DFT results

monoclinic B4N3P [Cm]; AM05; electron effective mass: 0.35 m_e
monoclinic PbAg2SiSTe3 [Cm]; r2SCANh+SOC; calculated band gap E_g: 1.14 eV
trigonal Ti3NbAl2N2 [P3m1]; HISS+SOC; calculated band gap E_g: 0.00 eV
NbRuCo2 [P4/mmm], +4.5% shear strain between [001] and [110]; DFT-PBEsol; mean density of states in a window of roughly ±0.2 eV centred on E_F: 1.036 states/eV per atom; mean Fermi velocity ⟨v_F⟩: 3.305 10⁵ m/s; strain energy: 14.39 meV per atom; shear stress: 8.265 GPa
orthorhombic GaB2As2Sb [Imm2]; DFT-PBEsol (remark: without LO-TO splitting); highest Γ-point phonon frequency: 641 cm-1
Ba2Ca4P2SbAs [I4mm]; DD-PBE0; calculated band gap E_g: 2.52 eV
NbIr3 [Pm-3m], +3% uniaxial strain along [110], other dimensions held; DFT-PBEsol (remark: without LO-TO splitting); highest Γ-point phonon frequency: 171 cm-1
tetragonal SrAg2PbS4 [I-42m], +0.75% uniaxial strain along [100]; PET-MAD-S 1.6 (machine-learned potential); volume per atom: 23.8 Å³/atom
rhombohedral NaLuAs2O6 [R3]; r2SCAN+D3(BJ)-ATM (remark: without LO-TO splitting); highest Γ-point phonon frequency: 792 cm-1
Sn2GeSi [P-4m2], at 2 GPa; DFT (LDA) (remark: doubtful: the gap is so narrow that the bands may be crossed or inverted); calculated lowest direct band-gap energy E_dir: 0.136 eV
rhombohedral ordered MgSe0.5Te0.5 [R-3m], -0.8% biaxial strain in the (0001) plane; DFT-r2SCAN; calculated lowest direct band-gap energy E_dir: 1.918 eV
monoclinic Ti2Ta3 [C2/m]; DFT-HSE06; compression modulus: 167 GPa
orthorhombic ordered K0.75Na0.25Cl [Cmmm]; r2SCAN+D4; volume per atom: 28.6 Å³/atom
monoclinic tungsten diphosphide, -1.5% uniaxial strain along [100]; DFT-r2SCAN; d_max from P to its first coordination shell: 2.724 Å; average transverse strain: 0.314 %
Ag2HgSnSTe3 [Cm], at 6 GPa; CAM-B3LYP+SOC; calculated band gap E_g: 2.87 eV
hexagonal ordered ReSe1.5Te0.5 [P-6m2]; r2SCAN+rVV10; volume per atom: 22.0 Å³/atom